Computed values

Crystal, Symmetry, System, Method, Remark, Result
wurtzite GaN with Be on 16.7% of the cation sites and Ti on 16.7% of the cation sites, -, "stress-free, one quasi-random Ga32Be8Ti8N48 cell, single domain", DFT (LDA), not checked against measurements, elastic constant C11 331 GPa; elastic constant C12 140 GPa; elastic constant C13 118 GPa; elastic constant C33 314 GPa; elastic constant C44 88 GPa
clean Ru(0001) surface, -, "reaction RuO4 → RuO3* + O* at a full inhibitor layer of 1,3-dimethylimidazol-2-ylidene (bound by IMe → C5H7N2* + ½ H2; 3.8 per nm²), 1.57 nm² supercell, gas pressure 10 Pa", transition-state theory on rev-vdW-DF2//r2SCAN+rVV10, "not checked against measurements; from a constrained structure, not a true saddle; its electronic state is in doubt; the adsorbed precursor is ionized, so this holds only at about one per cell; the inhibitors move aside, over an unknown barrier; the top may be a constrained point on the way into the layer; with estimated vibrations", base-10 logarithm of the unimolecular rate constant from the adsorbed state in s⁻¹ at 250 °C 11.1
zinc-blende GaP, F-43m, "Cl on P's site, in the growth that favours it most, with chemical potentials relative to the elements of -1.82 eV for Cl and -1.05 eV for P", r2SCAN with HSE06 band edges, the defect may not keep this charge in a larger cell; not checked against measurements, "defect formation energy ΔHD,q (q = -3, EF = EV) 10.21 eV"
α-Al2O3, R-3c, "Ga on Al's site next to N on O's site, charge -1, atom: Ga with 1 N at 1.83 Å and 5 O at 1.92 to 2.13 Å, part of the defect", PBEsol ΔSCF on r2SCAN geometries, "such values missed their lab check, which had only other elements", Ga 2p XPS chemical shift vs. Ga on the Al site (q = 0) -1.01 eV
iridium, Fm-3m, "substitutional Ti-Ti pair on Ir sites, supercell with 108 lattice sites", RPBE on rescaled r2SCAN geometries, "the same calculation in r2SCAN missed its lab check on indium's pairs in Cu and Ag; the interaction reaches far, so further shells and periodic images may matter", E_bind for the most energetically favourable geometry found (positive if bound) -0.065 eV
"tetragonal ZrO2:Ce (P42/nmc, Ce at 12.5% of cations)", -, "polar-phase (111) in-plane lattice, ε∥ = +2%, this phase in its lowest-energy epitaxial orientation, single quasirandom Zr28Ce4O64 supercell", HSE06 on r2SCAN+rVV10 geometries, "not checked against measurements; the tetragonal cell is distorted, and is tetragonal only on average", calculated band-gap energy (counting any defect levels) 3.88 eV
"TiO2:Be (rutile, 1 Be_Ti + 1 V_O in 12 f.u.)", -, "lowest-energy ordering found, stress-free lattice, symmetry P1, ideal rutile axes chosen so that a ≤ b, single domain, mechanically clamped response at 0 K", DFT-PBEsol, "the same calculation in r2SCAN+rVV10 missed its lab check; the cell is polar, so this may be a frozen ferroelectric's response; undoped rutile TiO2 comes out much too soft", "large-signal permittivity along c over ±1 MV/cm 189; field-induced polarization at 1 MV/cm along c (stiffer field polarity) 13.02 μC cm⁻²; energy-storage density W at E = 1 MV/cm (E ∥ c, stiffer polarity) 5.58 J/cm³; induced dipole moment per unit volume at 1 MV/cm along +c or −c, whichever is dielectrically softer 20.26 μC cm⁻²; stored energy density W at E = 1 MV/cm (E ∥ c, softer sense) 7.90 J/cm³"
formation of [VO2F2(OH)]²⁻ and H⁺ from [VO2F2]⁻ and H2O in water, -, -, ωB97M-V/SMD//B3LYP-D4 with 12 explicit outer waters, this method missed its lab check; the method's mean absolute error on like measurements is 1.6 log units, "pK_a at 25 °C 7.1; standard free energy of reaction (ΔG°_r, 25 °C) 40.6 kJ mol⁻¹"